r2SCAN+U gives NbV3O8 (Cm) a mean on site force constant (Nb) of 548 N/m, a mean on site force constant (V) of 373 N/m and a mean on site force constant (O) of 226 N/m.